Simulation summary

rev-vdW-DF2 gives Zr₂N (space group P3̄1m) a density of states N(E) averaged over approximately E_F ± 0.2 eV of 0.896 states/eV per atom.
rev-vdW-DF2 predicts that Nb₂Pt (space group P4/nmm) has a density of states N(E) averaged over approximately E_F ± 0.2 eV of 0.821 states/eV per atom.
AM05 predicts that In₂GeO (space group R3̄m) (remark: doubtful) has a density of states N(E) averaged over approximately E_F ± 0.2 eV of 0.315 states/eV per atom.
HSE06 hybrid DFT predicts that Sr₂CoAuP (space group P4/mmm) has a density of states N(E) averaged over approximately E_F ± 0.2 eV of 0.377 states/eV per atom, a C11 of 104.2 GPa, a C12 of 16.53 GPa, a C13 of -0.80 GPa, a C33 of 208.7 GPa and a C44 of -0.59 GPa.
r2SCAN meta-GGA predicts that Ta2Ru (space group P-3m1) has a density of states N(E) averaged over approximately E_F ± 0.2 eV of 0.353 states/eV per atom, an isotropically averaged Drude plasma energy of 4.596 eV, a Drude plasma frequency for light polarized in the basal plane of 4.462 eV, a bare c-axis plasma frequency ω_p,c of 4.853 eV, a direction-averaged ρλ of 15.08 10⁻¹⁶ Ω m² and a ρ_0λ within the basal plane of 16.28 10⁻¹⁶ Ω m².
r2SCAN meta-GGA predicts that WTiSi₃C₅ (space group P3m1) (-1.6% uniaxial strain parallel to [112̄0]) (remark: doubtful: the cells may differ in a second way, such as a distortion that only some of them made, so their differences needn't come from the stated change) has a density of states N(E) averaged over approximately E_F ± 0.2 eV of 0.229 states/eV per atom, an elastic strain energy of 0.644 meV atom⁻¹ and a σ (uniaxial, tension positive) of -4.266 GPa.
r²SCAN+rVV10 predicts that TiVN (space group P4/nmm) has a density of states N(E) averaged over approximately E_F ± 0.2 eV of 0.447 states/eV per atom.
DFT (PBEsol) predicts that Ru2Ni2GeSi (space group P4mm) has a density of states N(E) averaged over approximately E_F ± 0.2 eV of 1.143 states/eV per atom, a spin polarization ratio near the Fermi energy of -21.94 %, a C11 of 239.1 GPa, a C12 of 252.6 GPa, a C13 of 188.5 GPa and a C33 of 357.1 GPa.
DFT (PBEsol) predicts that CaIrN (space group P4₂/mmc) has a density of states N(E) averaged over approximately E_F ± 0.2 eV of 0.390 states/eV per atom.
r²SCAN+rVV10 gives Ni₂AgAl₃ (space group P4/mmm) a density of states N(E) averaged over approximately E_F ± 0.2 eV of 0.305 states/eV per atom, an isotropically averaged Drude plasma energy of 7.051 eV, a Drude plasma frequency for light polarized in the basal plane of 7.061 eV, a bare c-axis plasma frequency ω_p,c of 7.033 eV, a direction-averaged ρλ of 9.108 10⁻¹⁶ Ω m² and a ρ_0λ within the basal plane of 8.850 10⁻¹⁶ Ω m².
r2SCAN meta-GGA gives LaCuTe (space group P4/nmm) a density of states N(E) averaged over approximately E_F ± 0.2 eV of 0.148 states/eV per atom.
r2SCAN meta-GGA predicts that Ta₂VCrCo₂ (space group C2/m) has a density of states N(E) averaged over approximately E_F ± 0.2 eV of 1.268 states/eV per atom.
HSE06 hybrid DFT predicts that Co₂NiGe₂ (space group R3m) ([112̄0] axis strained by +1.6%, remaining dimensions unchanged) has a density of states N(E) averaged over approximately E_F ± 0.2 eV of 0.347 states/eV per atom, an elastic strain energy of 3.141 meV atom⁻¹ and a σ (uniaxial, tension positive) of 5.254 GPa.
r2SCAN meta-GGA gives CsZn₄BiAs₂ (space group P4/mmm) (at a pressure of 0.5 GPa) a density of states N(E) averaged over approximately E_F ± 0.2 eV of 0.072 states/eV per atom.
PBEsol+D3(BJ) gives In₂SnPb (space group I4̄m2) (-1% uniaxial strain parallel to [010]) a density of states N(E) averaged over approximately E_F ± 0.2 eV of 0.540 states/eV per atom.
r2SCAN meta-GGA predicts that Zn₂Al (space group Cmmm) has a density of states N(E) averaged over approximately E_F ± 0.2 eV of 0.271 states/eV per atom.
DFT (PBEsol) predicts that ordered InSn₀.₅Ge₀.₅Se₂ (space group P2/m) has a density of states N(E) averaged over approximately E_F ± 0.2 eV of 0.438 states/eV per atom, a G_Hill of 20.45 GPa, a Hill-averaged Young's modulus of 55.05 GPa, a ν_VRH of 0.346, an aggregate compressional wave velocity V_P of 3.709 km/s and a transverse elastic wave velocity in the polycrystal of 1.800 km/s.
LDA+SOC gives AuSnAs (space group P3m1) a density of states N(E) averaged over approximately E_F ± 0.2 eV of 0.481 states/eV per atom and a ⟨v_F⟩ of 9.225 10⁵ m/s.
DFT (PBEsol) predicts that MgCuGa (space group I4mm) (fixed MgPdGa cell) has a density of states N(E) averaged over approximately E_F ± 0.2 eV of 0.345 states/eV per atom, a ⟨v_F⟩ of 9.343 10⁵ m/s, an isotropically averaged Drude plasma energy of 8.132 eV, a Drude plasma frequency for light polarized in the basal plane of 8.684 eV, a bare c-axis plasma frequency ω_p,c of 6.895 eV and a direction-averaged ρλ of 8.580 10⁻¹⁶ Ω m².
DFT-LDA predicts that Ni₂CuSi (space group I4/mmm) has a density of states N(E) averaged over approximately E_F ± 0.2 eV of 0.520 states/eV per atom and a ⟨v_F⟩ of 5.131 10⁵ m/s.
mBEEF predicts that Y₃Ag₂Ga (space group P4/mmm) has a density of states N(E) averaged over approximately E_F ± 0.2 eV of 0.573 states/eV per atom.
OFR2 gives Heusler ScPd2In (space group Fm-3m) a density of states N(E) averaged over approximately E_F ± 0.2 eV of 0.480 states/eV per atom and a ⟨v_F⟩ of 6.593 10⁵ m/s.
rMS-RPBEl gives AgCuAl4 (space group R-3m) a density of states N(E) averaged over approximately E_F ± 0.2 eV of 0.279 states/eV per atom.
SG4 gives Ba₂Al₄Si₃As (space group P4̄m2) a density of states N(E) averaged over approximately E_F ± 0.2 eV of 0.329 states/eV per atom.